DFT-r2SCAN predicts that a free-standing (111) slab, 0.74 nm thick, of cubic NiAl (Pm-3m, #221) (9 atomic layers, Al-terminated on both sides, ordered O adlayer of 7.1 atoms/nm² on the top surface) has an adsorbate height h_O measured from the film's topmost atom of 0.35 Å, a shortest O(ads)–Al interatomic distance of 1.88 Å and a shortest O(ads)–Ni interatomic distance of 1.99 Å.
DFT-r2SCAN gives a free-standing (0001) slab, 1.71 nm thick, of hexagonal Ru (P63/mmc, #194) (8 atomic layers thick, top surface covered by an ordered oxygen overlayer at 7.9 atoms nm⁻²) an adsorbate height h_O measured from the film's topmost atom of 1.16 Å and a shortest O(ads)–Ru interatomic distance of 1.98 Å.
DFT-r2SCAN gives a free-standing (110) slab, 0.57 nm thick, of tetragonal CuAl2 (I4/mcm, #140) (ordered oxygen adsorption at 4.9 atoms/nm² on the upper face of a slab of 5 atomic planes, each side ending in Al initially 1.35 Å from the Al plane beneath) an adsorbate height h_O measured from the film's topmost atom of 1.04 Å and a shortest O(ads)–Al interatomic distance of 1.72 Å.
DFT-r2SCAN predicts that a free-standing 1.16 nm thick (100) film of Ir (Fm-3m) (6 atomic layers, with 6.7 O atoms/nm² adsorbed in an ordered layer on the top face) has an adsorbate height h_O measured from the film's topmost atom of 1.29 Å and a shortest O(ads)–Ir interatomic distance of 1.93 Å.
DFT-r2SCAN gives a free-standing (110) slab, 0.63 nm thick, of cubic RuAl (Pm-3m, #221) (3 atomic layers thick, top surface covered by an ordered oxygen overlayer at 7.9 atoms nm⁻²) (remark: magnetic here, unlike the bulk, perhaps spuriously) an adsorbate height h_O measured from the film's topmost atom of 0.89 Å, a shortest O(ads)–Al interatomic distance of 1.80 Å and a shortest O(ads)–Ru interatomic distance of 2.18 Å.